r2SCAN with HSE06 band edges gives H(i) in CaBi6V4O20 [P-1, triclinic] (in the growth that favours it most) an E_f(q = +1, EF = E_VBM) of -1.72 eV and an E_f(q = 0, EF = E_VBM) of 1.18 eV.
r2SCAN+rVV10 with HSE06 band edges gives P on S's site in alpha-SnS [Pnma] (in the growth that favours it most) an E_f(q = 0, EF = E_VBM) of 0.88 eV and an E_f(q = -1, EF = E_VBM) of 0.89 eV.